- Co₃PdNi₃ [No. 107], neutral nickel antisite on the cobalt site (Ni(Co)) (site 1 of 3), supercell size: 35 atoms, reference: pure elements: r2SCAN defect formation enthalpy ΔH_f 0.0 eV
- ordered Sc₀.₅Al₀.₅N [No. 6], neutral nitrogen vacancy (V(N)) (site 1 of 8), simulation box of 32 atoms: PBEsol (remark: doubtful) total spin magnetic moment of the cell 0.124 μ_B, maximum local spin moment 0.016 μ_B
- ordered Hf₃Co₂Si₀.₅Ge₂.₅ [No. 8]: r2SCAN formation energy -0.7 eV per atom
- Ti₃AsSe₃(0001) slab [No. 176], d_slab = 7.0 Å: PET-OMat-S (machine-learned potential) E_surf 0.8 J/m²
- AsSeCl [No. 186]: rVV10 compression modulus 33 GPa
- TaP [I41md], (100) surface, 5.0 Å film: r2SCAN E_surf 3.0 J/m²
- IrBiS(100) slab [No. 29], d_slab = 6.1 Å: r2SCAN+rVV10+SOC theoretical energy band gap 0.2 eV
- LaPdGeP [No. 129], neutral phosphorus vacancy (V(P)), supercell size: 32 atoms, reference: pure elements: rMS-RPBEl (remark: doubtful: it includes the strain energy of another functional's geometry) defect formation enthalpy ΔH_f 1.3 eV
- In₃Se₂S₂ [No. 12]: r2SCAN+rVV10 theoretical energy band gap 0.0 eV
- NiFe [P4/nmm], (100) surface, 7.3 Å film: LDA (remark: doubtful: it includes the strain energy of another functional's geometry) E_surf 3.1 J/m²
- Sr₂Ti₃O₈ [No. 12], tantalum substitutional on titanium (Ta(Ti)) (site 2 of 2), substituted fraction x = 1/6: HSE06 theoretical width of the largest electronic gap close to E_F 3.309 eV, theoretical energy of the lowest unoccupied state relative to the highest occupied state 0.507 eV, total spin magnetic moment of the cell 1 μ_B, maximum local spin moment 0.688 μ_B
- Ba₂Pd₄AuGe₃ [No. 115], zinc substitutional on gold (Zn(Au)), substituted fraction x = 1/4: PBEsol ΔE_sub -0.4 eV
- Sc₃Se₂S(001) slab [No. 71], d_slab = 5.7 Å: MACE-MPA-0 (machine-learned potential) E_surf 0.6 J/m²
- Ba₂MnWO₆ [No. 139], nitrogen substitutional on oxygen (N(O)), substituted fraction x = 1/18: PBEsol (remark: not the ground state) lattice parameter a 5.707 Å, lattice parameter c 8.166 Å, mean distance between the dopant and its 2 nearest neighbours 1.908 Å, volumetric strain based on volume per atom -0.598 %
- Cs₂Rb₂RhO₄ [No. 8]: LDA (remark: doubtful: it includes the strain energy of another functional's geometry) ΔH_mix relative to Cs₄RhO₄ (C2/m) and Rb₄RhO₄ (C2/m) 29.13 meV/atom
- Ti₄MoC₄(001) slab [No. 87], d_slab = 6.5 Å: r2SCAN+SOC E_surf 1.8 J/m²
- Ti₁₀Al₃Sb₃ [No. 189]: HSE06 electronic density of states near the Fermi level (within about 0.4 eV) 0.496 states/eV per atom
- Ti₃Mo₂Si₃ [No. 38], neutral titanium vacancy (V(Ti)) (8-fold site), supercell size: 32 atoms, reference: pure elements: LDA (remark: doubtful: it includes the strain energy of another functional's geometry) defect formation enthalpy ΔH_f 3.0 eV
- Ta3NbN4O4 [C2]: r2SCAN compression modulus 216 GPa
- Pt₃Cu(112̄0) slab [No. 166], d_slab = 6.8 Å: MEAM (force field) E_surf 2.0 J/m²
- ZnO [F-43m]: HSE12 theoretical width of the largest electronic gap close to E_F 2.896 eV, theoretical energy of the lowest unoccupied state relative to the highest occupied state 2.896 eV [measured: band gap 3.27 eV (zinc blende)]
- BeZnSe2 [Pmc21]: PBEsol formation energy -0.7 eV per atom
- CaAuBiSe₃ [No. 11]: PET-OMAD-S (machine-learned potential) volume per atom 25 Å³ per atom
- Mg₂Rh₃Ge₂(101̄1) slab [No. 166], d_slab = 3.6 Å: r2SCAN+SOC work function 3.8 eV